First-principles data

self-trapped holes (peroxide, charge state +2) in amorphous In-Ga-O (In:Ga = 1:2), avg. of sites at the VB top; DD-PBE0 (remark: a learned potential made the glass; not checked against measurements, and a related check on crystals missed); transition level ε(0/2+) measured down from the CBM 2.22 eV; transition level ε(0/2+) measured from the VBM 1.73 eV
N on O's site in amorphous InGaZnO4, at an O site originally bonded to Ga at 1.85 Å, Ga at 1.86 Å, Zn at 2.11 Å; HSE06 (relaxed in HSE06) (remark: a learned potential made the glass; not checked against measurements, and a related check on crystals missed; one site in one model; includes a lasting rearrangement of the glass); transition level ε(0/+) measured down from the CBM 0.67 eV; transition level ε(-/+) measured from the VBM 1.62 eV; transition level ε(0/+) measured from the VBM 1.73 eV
O-site N dopant in amorphous InGaZnO (In/Ga/Zn = 1/4/1), at the oxygen site whose three bonds to gallium measured 1.80, 1.81 and 2.03 Å before defect formation; r²SCAN (remark: a learned potential made the glass; not checked against measurements, and a related check on crystals missed; a single hole may be bound too weakly; one site in one model); transition level ε(-/0) measured down from the CBM 0.28 eV; transition level ε(-/0) measured from the VBM 1.40 eV
H at an interstitial site in amorphous Ga-Zn oxide (Ga:Zn = 5:1 at. ratio), 174-atom supercell, sample 5; HSE06 (relaxed in HSE06) (remark: a learned potential made the glass; not checked against measurements; the RPA puts such levels lower in energy); (+1/-1) CTL below the CBM (minimum-energy site for each charge, hydridic H only at -1) -0.07 eV; E_C − ε(+1/-1) with each charge state at its lowest-energy site 0.03 eV
interstitial hydrogen in amorphous indium gallium zinc oxide (In:Ga:Zn = 1:2:1), 171-atom supercell, sample 5; HSE06 (remark: a learned potential made the glass; not checked against measurements; the RPA puts such levels lower in energy); (+1/-1) CTL below the CBM (minimum-energy site for each charge, hydridic H only at -1) -0.35 eV; E_C − ε(+1/-1) with each charge state at its lowest-energy site -0.03 eV
self-trapped holes (peroxide, charge state +2) in amorphous Ga-Zn-O (Ga:Zn = 2:1), on atoms within a few Å of an O site at the VBM, initial O–Zn bond lengths 1.81, 1.84 and 1.91 Å; HSE06 (remark: a learned potential made the glass; not checked against measurements, and a related check on crystals missed; one site in one model); transition level ε(0/2+) measured down from the CBM 2.24 eV; transition level ε(0/2+) measured from the VBM 0.50 eV
substitutional N on the O site in amorphous In-Zn-O (In:Zn = 1:5), mean over 4 sites with 4 Zn around the replaced O; HSE06 (remark: a learned potential made the glass; not checked against measurements, and a related check on crystals missed; a single hole may be bound too weakly); transition level ε(0/+) measured down from the CBM 0.39 eV; transition level ε(-/0) measured down from the CBM 0.71 eV; transition level ε(0/+) measured from the VBM 1.67 eV; transition level ε(-/0) measured from the VBM 1.35 eV
substitutional Cl on the O site in amorphous In-Ga-O (In:Ga = 3:1), 4-fold O site, pre-defect distances 1.89/1.98 Å to Ga and 2.15/2.45 Å to In; HSE06 (relaxed in HSE06) (remark: a learned potential made the glass; not checked against measurements; one site in one model; the ion has left its site, so it's more like an interstitial near a neutral vacancy; includes a lasting rearrangement of the glass); transition level ε(-/+) measured down from the CBM -1.56 eV